Computed values

CrMoO6 (Pmc21) by PBE+U -> calculated bandgap energy 2.09 eV